Simulation summary

At the SevenNet-0 (machine-learned potential) level, cubic LaSn2TaO6 [Fm-3m] shows a lowest Γ-point phonon frequency excluding acoustic modes (imaginary reported as negative) of -228.1 cm⁻¹.
At the PET-MAD-S 1.6 (machine-learned potential) level, orthorhombic Sn8Se5STe2 [F222] shows a lowest Γ-point phonon frequency excluding acoustic modes (imaginary reported as negative) of -86.09 cm⁻¹.